crystal	space group	method	result
orthorhombic AuMg3Zn	#74	DFT-r2SCAN	Au-site Vzz -9.00 ×10²¹ V/m²; η of the EFG at Au 0.47; magnitude of CQ(Au) 119 MHz; position of the highest-frequency peak in the gold NQR spectrum 61.7 MHz
trigonal AlAuHfNi	#164	DFT-r2SCAN	Au-site Vzz -4.47 ×10²¹ V/m²; η of the EFG at Au 0.00; magnitude of CQ(Au) 59.1 MHz; position of the highest-frequency peak in the gold NQR spectrum 29.6 MHz
monoclinic AuCoSe4	#10	DFT-r2SCAN	Au-site Vzz 24.1 ×10²¹ V/m²; η of the EFG at Au 0.29
monoclinic Mn2Pd6Pt	#12	DFT-r2SCAN	Pt-site Vzz -6.04 ×10²¹ V/m²; η of the EFG at Pt 0.88
HfPdPtCu	I-4m2	DFT-r2SCAN	Hf-site Vzz -8.32 ×10²¹ V/m²; magnitude of CQ(Hf) 678 MHz; position of the highest-frequency peak in the hafnium NQR spectrum 145 MHz
tetragonal AuRhZn2	#123	DFT-r2SCAN	Au-site Vzz 28.2 ×10²¹ V/m²; η of the EFG at Au 0.00; magnitude of CQ(Au) 374 MHz; position of the highest-frequency peak in the gold NQR spectrum 187 MHz
Ce3AuS6	Cmc21	DFT-r2SCAN	Au-site Vzz -10.2 ×10²¹ V/m²; η of the EFG at Au 0.39; magnitude of CQ(Au) 135 MHz; position of the highest-frequency peak in the gold NQR spectrum 69.3 MHz
orthorhombic AlAuGa2Sr	#44	DFT-r2SCAN	Au-site Vzz -9.50 ×10²¹ V/m²; η of the EFG at Au 0.08
triclinic AuF6Sb	#2	DFT-r2SCAN	Au-site Vzz -10.3 ×10²¹ V/m²; η of the EFG at Au 0.85; magnitude of CQ(Au) 136 MHz; position of the highest-frequency peak in the gold NQR spectrum 75.5 MHz
Fr2HgSe2	Pbam	r2SCAN+rVV10	Hg-site Vzz -72.6 ×10²¹ V/m²; η of the EFG at Hg 0.00; magnitude of CQ(Hg) 680 MHz; position of the highest-frequency peak in the mercury NQR spectrum 340 MHz
rhombohedral AuPtZn6	#166	DFT-r2SCAN	Au-site Vzz 0.82 ×10²¹ V/m²; η of the EFG at Au 0.00; magnitude of CQ(Au) 10.8 MHz; position of the highest-frequency peak in the gold NQR spectrum 5.40 MHz
tetragonal B2FeIr5Sc2	#127	DFT-r2SCAN	B-site Vzz 0.27 ×10²¹ V/m²; η of the EFG at B 0.23
tetragonal IrN2Sr2	#139	DFT-r2SCAN	Ir-site Vzz -73.0 ×10²¹ V/m²; η of the EFG at Ir 0.00
orthorhombic AuCaLaPd	#38	DFT-r2SCAN	La-site Vzz -1.12 ×10²¹ V/m²
rhombohedral AlBPt3	#167	DFT-r2SCAN	Pt-site Vzz -20.8 ×10²¹ V/m²; η of the EFG at Pt 0.70
monoclinic AuPd8Sc2	#12	DFT-r2SCAN	Au-site Vzz -3.78 ×10²¹ V/m²; η of the EFG at Au 0.93